Compound, Symmetry, System, Functional, Remark, Result, measured
Co9WNbTa, Amm2, "Ta_Co⁰ (next to 8 Co, 2 Nb, 1 Ta and 1 W), periodic cell with 24 atoms", r2SCAN meta-GGA, -, average displacement of first-nearest-neighbor atoms away from the defect site 0.071 Å; maximum change in position of a host atom 0.160 Å, -
Zn2HgCdMg4Se8, Pm, -, DFT (PBEsol), -, ΔHf -0.9 eV atom⁻¹, -
Zn5AuNi6, P2/m, "V_Zn⁰ (next to 8 Ni and 4 Zn), periodic cell with 24 atoms", HISS, -, mean density of states in a window of roughly ±0.4 eV centred on EF 0.258 states/eV per atom, -
Cu2Ir2S3O3, Cm, -, SevenNet-l3i5 (machine-learned potential), -, B0 73 GPa, -
AgBaSbSe3, P21/m, "(010) surface plane, 6.3 Å thin film", DFT (PBEsol), -, surface formation energy 0.5 J m-2, -
Ni6InSn, P-6m2, "neutral B interstitial, 24-atom cell, from the pure elements", HSE06 hybrid DFT, doubtful: it includes the strain energy of another functional's geometry, ΔEf -1.0 eV, -
GaB4P5, R3m, "neutral H interstitial, 30-atom cell", HSE06 hybrid DFT, -, mean density of states in a window of roughly ±0.4 eV centred on EF 0.069 states/eV per atom, -
In2Pt3, P63/mmc, "Na_In (site 2 of 3), 1/16 substitution", HSE06 hybrid DFT, -, mean density of states in a window of roughly ±0.4 eV centred on EF 0.221 states/eV per atom, -
titanium monosilicide, Cmmm, -, DFT-LDA, -, mean density of states in a window of roughly ±0.2 eV centred on EF 0.559 states/eV per atom; Fermi velocity averaged over the Fermi surface 4.299 10⁵ m/s, -
Ba4As2ClI, P2/m, "S_Cl, 1/4 substitution", r2SCAN meta-GGA, -, total spin moment per cell 1 μ_B; maximum atom-resolved spin moment 0.368 μ_B, -
InAuSb, F-43m, "Bi_Sb, 1/8 substitution", HSE06 hybrid DFT, -, mean density of states in a window of roughly ±0.4 eV centred on EF 0.462 states/eV per atom, -
CoWTi2, Cmmm, -, vdW-DF2, -, magnetic moment 0.1 μB/atom, -
Sn2Mg2Li4SeS7, P1, -, SevenNet-0 (machine-learned potential), -, ΔHf -1.0 eV atom⁻¹, -
AgAu3Cs4, Pmm2, -, HSE06 hybrid DFT, -, calculated energy gap between occupied and unoccupied states 0.000 eV, -
Hf4GeC2Bi, P-6m2, "neutral N interstitial, 32-atom cell, from the pure elements", r2SCAN meta-GGA, doubtful, ΔEf -0.7 eV, -
InHgCsCl6, P312, "(11-20) surface plane, 10.1 Å thin film", DFT (PBEsol), -, valence band maximum below the vacuum level 7.4 eV, -
Ge2S3Se, Cm, -, optB88-vdW, -, calculated largest energy gap near the Fermi level 1.544 eV; calculated energy gap between occupied and unoccupied states 1.544 eV, -
Fe3Zr2Si, P63/mmc, "(10-10) surface plane, 12.8 Å thin film", HSE06 hybrid DFT, doubtful: it includes the strain energy of another functional's geometry, surface formation energy 2.1 J m-2, -
Cu5AgP, P4/mmm, "Te_P, 1/4 substitution", HSE06 hybrid DFT, -, mean density of states in a window of roughly ±0.4 eV centred on EF 0.183 states/eV per atom, -
Cu2PrGe2, I4/mmm, -, PBEsol+SOC, -, mean density of states in a window of roughly ±0.4 eV centred on EF 1.383 states/eV per atom; maximum atom-resolved spin moment 1.860 μ_B; max. abs. orbital moment on a single atom 1.551 μ_B, ordered moment 2.53 μB (for Pr)
dinickel boride, I4/mcm, -, HSE12s, -, mean density of states in a window of roughly ±0.4 eV centred on EF 0.355 states/eV per atom, -
AlCo2Mn, Fm-3m, "Sn_Mn, 1/8 substitution", PBEsol+DMFT, -, max. long-lived d moment (PM state) 3.274 μ_B; max. instantaneous d moment 3.488 μ_B, -
V2WSi2, -, "(100) film, about 10 Å thick (on the ordered crystal's own axes)", DFT (PBEsol), -, workfunction 4.7 eV, -
RuLiRbF6, P312, "(11-20) surface plane, 7.9 Å thin film", HSEsol, -, calculated band-gap energy 1.4 eV, -
HgCdSeTe, R3m, "(11-20) surface plane, 8.9 Å thin film", HSEsol, -, calculated band-gap energy 1.5 eV, -
AgS2, P2/c, "O_i⁰, periodic cell with 24 atoms", r2SCAN meta-GGA, -, calculated largest energy gap near the Fermi level 1.039 eV; calculated energy gap between occupied and unoccupied states 0.000 eV, -
UWB4, Cmmm, -, PBEsol+SOC, doubtful, magnetic moment 0.1 μB/atom, -
NiAl5, P-3m1, -, mBEEF, doubtful: it includes the strain energy of another functional's geometry, ΔHf -0.2 eV atom⁻¹, -
Fe3Ti2Sc, P4/mmm, "W_Ti, 1/8 substitution", r2SCAN+rVV10, -, mean density of states in a window of roughly ±0.4 eV centred on EF 0.324 states/eV per atom, -
BaSrMg4, F-43m, "neutral Ba interstitial, 24-atom cell, from the pure elements", DFT (PBEsol), -, ΔEf 2.2 eV, -
ZnPt5Ti4, P4/mmm, "(110) surface plane, 7.9 Å thin film", HSE06 hybrid DFT, doubtful: it includes the strain energy of another functional's geometry, surface formation energy 2.1 J m-2, -
RhBaSbO6, P312, -, TPSSh, -, calculated largest energy gap near the Fermi level 1.633 eV; calculated energy gap between occupied and unoccupied states 0.966 eV; maximum atom-resolved spin moment 1.077 μ_B, -